Calculated properties

Task: estimate the MEAM (force field) result for monoclinic FePt$_5$ [C2/m, #12] (biaxially strained by +2% in the (100) plane, cell otherwise fixed).
Answer: total energy per atom referenced to zero strain 19.44 meV per atom and average in-plane normal stress (+ tensile, − compressive) 10.11 GPa

Q: What does r²SCAN give for orthorhombic C$_2$KO$_2$Rb [Cmcm, #63] (uniaxially strained by +3% along [010], zero transverse strain)?
A: The total energy per atom referenced to zero strain is 3.513 meV per atom and the σ$_{uniaxial}$ (tensile > 0) is 2.284 GPa.

Task: estimate the GGA-PBEsol result for monoclinic Ge$_2$HfNi$_2$Si$_2$Zr$_3$ [Cm, #8] ((010) biaxial strain, ε = -4.5%).
Answer: total energy per atom referenced to zero strain 58.06 meV per atom and average in-plane normal stress (+ tensile, − compressive) -14.01 GPa

Task: estimate the r²SCAN result for tetragonal Ba$_2$S$_2$Te$_2$Zr [I4/mmm, #139] (+3% uniaxial strain parallel to [001]).
Answer: total energy per atom referenced to zero strain 5.479 meV per atom and σ$_{uniaxial}$ (tensile > 0) 1.790 GPa

Task: estimate the GGA-PBEsol result for SrPtCuGa2 [P4/nmm] (+1% biaxial strain in the (001) plane).
Answer: total energy per atom referenced to zero strain 0.890 meV per atom and average in-plane normal stress (+ tensile, − compressive) 0.590 GPa

Q: What does MACE-MPA-0 (machine-learned potential) give for tetragonal Ag$_6$GeO$_8$S [I4$_1$/amd, #141] (applied [100]–[001] shear of +3%)?
A: The total energy per atom referenced to zero strain is 0.995 meV per atom and the τ is 0.721 GPa.

Q: What does PET-OMAD-S (machine-learned potential) give for orthorhombic GeNiZr [Pnma, #62] (+2% uniaxial strain parallel to [100])?
A: The total energy per atom referenced to zero strain is 3.258 meV per atom and the σ$_{uniaxial}$ (tensile > 0) is 3.509 GPa.

Task: estimate the GGA-PBEsol result for orthorhombic Cd$_3$PbSeTe$_3$ [Pmm2, #25] ((001) biaxial strain, ε = +1%).
Answer: total energy per atom referenced to zero strain 0.547 meV per atom and average in-plane normal stress (+ tensile, − compressive) 0.282 GPa

Task: estimate the PET-OMat-S (machine-learned potential) result for Ta2Nb4As3Bi3 [Cm] (+3% biaxial strain in the (100) plane, other dimensions held).
Answer: total energy per atom referenced to zero strain 34.71 meV per atom and average in-plane normal stress (+ tensile, − compressive) 8.274 GPa

Task: estimate the CHGNet 0.3.0 (machine-learned potential) result for CoRh3Bi4P4 [P1] (-2% biaxial strain in the (100) plane).
Answer: total energy per atom referenced to zero strain 3.504 meV per atom and average in-plane normal stress (+ tensile, − compressive) -1.385 GPa

Task: estimate the r²SCAN result for monoclinic lead(II) zirconate [P2$_1$/m, #11] (+1.2% uniaxial strain parallel to [010]).
Answer: total energy per atom referenced to zero strain 0.743 meV per atom and σ$_{uniaxial}$ (tensile > 0) 1.602 GPa

Task: estimate the SevenNet-l3i5 (machine-learned potential) result for Hf3VCo4 [P4/mmm] (+2% biaxial strain in the (001) plane, other dimensions held).
Answer: total energy per atom referenced to zero strain 13.49 meV per atom and average in-plane normal stress (+ tensile, − compressive) 6.908 GPa

Q: What does SevenNet-l3i5 (machine-learned potential) give for tetragonal Cr$_4$Ta$_5$ [I4/mmm, #139] (biaxially strained by -3% in the (110) plane, cell otherwise fixed)?
A: The total energy per atom referenced to zero strain is 40.36 meV per atom and the average in-plane normal stress (+ tensile, − compressive) is -15.25 GPa.

Task: estimate the PET-OMat-S (machine-learned potential) result for monoclinic Mn$_3$Pt$_5$ [P2/m, #10] ((001) biaxial strain, ε = -1%).
Answer: total energy per atom referenced to zero strain 2.878 meV per atom and average in-plane normal stress (+ tensile, − compressive) -3.048 GPa

Task: estimate the MACE-MPA-0 (machine-learned potential) result for hexagonal CrHf$_6$Sn$_2$ [P$\bar{6}$2m, #189] (biaxially strained by +3.6% in the (10$\bar{1}$0) plane, cell otherwise fixed).
Answer: total energy per atom referenced to zero strain 35.22 meV per atom and average in-plane normal stress (+ tensile, − compressive) 6.911 GPa

Q: What does Stillinger-Weber (force field) give for tetragonal ordered Cd$_{0.5}$Zn$_{0.5}$Te [P$\bar{4}$m2, #115] (+2% uniaxial strain parallel to [110])?
A: The total energy per atom referenced to zero strain is 1.651 meV per atom and the σ$_{uniaxial}$ (tensile > 0) is 0.862 GPa.

Task: estimate the r²SCAN result for rhombohedral AsGa$_2$In$_2$Sb$_3$ [R$\bar{3}$m, #166] (uniaxially strained by -2.25% along [0001], zero transverse strain).
Answer: total energy per atom referenced to zero strain 3.276 meV per atom and σ$_{uniaxial}$ (tensile > 0) -1.922 GPa

Task: estimate the PET-MAD-S 1.6 (machine-learned potential) result for tetragonal InMgSbSn [P4mm, #99] (-0.75% uniaxial strain parallel to [001]).
Answer: total energy per atom referenced to zero strain 0.327 meV per atom and σ$_{uniaxial}$ (tensile > 0) -0.321 GPa

Q: What does GFN1-xTB (tight binding) give for In2Al3P5 [R3m] (-1% biaxial strain in the (0001) plane)?
A: The total energy per atom referenced to zero strain is 1.928 meV per atom and the average in-plane normal stress (+ tensile, − compressive) is -1.337 GPa.

Q: What does GGA-PBEsol give for monoclinic Pt$_5$Yb [Cm, #8] ((001) biaxial strain, ε = -1%) (remark: doubtful)?
A: The total energy per atom referenced to zero strain is 3.661 meV per atom.

Task: estimate the HSE result for monoclinic Al$_5$CoNiTi$_4$ [Pm, #6] ((010) biaxial strain, ε = -2%) (remark: doubtful).
Answer: total energy per atom referenced to zero strain 9.019 meV per atom

Task: estimate the SevenNet-l3i5 (machine-learned potential) result for Na2Ga2SeTe3 [Fmm2] (+2.4% biaxial strain in the (010) plane, other dimensions held).
Answer: total energy per atom referenced to zero strain 5.459 meV per atom and average in-plane normal stress (+ tensile, − compressive) 1.215 GPa

Task: estimate the HSE result for rhombohedral GeH$_{12}$SiSr$_2$ [R$\bar{3}$m, #166] ((0001) biaxial strain, ε = +2.4%).
Answer: total energy per atom referenced to zero strain 2.600 meV per atom and average in-plane normal stress (+ tensile, − compressive) 1.806 GPa

Task: estimate the EAM (force field) result for orthorhombic CoFeNiPt [Pmmm, #47] ((001) biaxial strain, ε = -1%).
Answer: total energy per atom referenced to zero strain 0.979 meV per atom and average in-plane normal stress (+ tensile, − compressive) -1.389 GPa

Task: estimate the r²SCAN result for monoclinic Ca$_2$MoO$_5$ [C2, #5] ((001) biaxial strain, ε = -0.75%).
Answer: total energy per atom referenced to zero strain 0.815 meV per atom and average in-plane normal stress (+ tensile, − compressive) -0.917 GPa

Task: estimate the GGA-PBEsol result for monoclinic NbO$_6$Pb$_2$Y [C2/m, #12] ((001) biaxial strain, ε = +2.4%).
Answer: total energy per atom referenced to zero strain 9.289 meV per atom and average in-plane normal stress (+ tensile, − compressive) 4.386 GPa

Task: estimate the MACE-MPA-0 (machine-learned potential) result for rhombohedral PrRbSe$_2$ [R$\bar{3}$m, #166] ((10$\bar{1}$0) biaxial strain, ε = +2.4%).
Answer: total energy per atom referenced to zero strain 7.925 meV per atom and average in-plane normal stress (+ tensile, − compressive) 1.497 GPa

Q: What does r²SCAN give for La3NbO7 [Cmcm] (+0.8% uniaxial strain along [010])?
A: The total energy per atom referenced to zero strain is 0.310 meV per atom and the σ$_{uniaxial}$ (tensile > 0) is 1.101 GPa.

Task: estimate the GGA-PBEsol result for tetragonal Hf$_5$N$_4$ [I4/m, #87] ((110) biaxial strain, ε = -1.2%).
Answer: total energy per atom referenced to zero strain 5.740 meV per atom and average in-plane normal stress (+ tensile, − compressive) -6.169 GPa

Q: What does MACE-MPA-0 (machine-learned potential) give for GaAl5As4Sb2 [P3m1] (+3.6% shear strain between [0001] and [1-100])?
A: The total energy per atom referenced to zero strain is 2.606 meV per atom and the τ is 0.911 GPa.

Q: What does PET-OMAD-S (machine-learned potential) give for tetragonal Ag$_2$CdGeTe$_4$ [I$\bar{4}$2m, #121] (-4.5% uniaxial strain parallel to [100])?
A: The total energy per atom referenced to zero strain is 4.939 meV per atom and the σ$_{uniaxial}$ (tensile > 0) is -0.992 GPa.

Q: What does EAM (force field) give for rhombohedral Mo$_3$W$_4$ [R$\bar{3}$m, #166] ((0001) biaxial strain, ε = +2.4%)?
A: The total energy per atom referenced to zero strain is 28.30 meV per atom and the average in-plane normal stress (+ tensile, − compressive) is 11.70 GPa.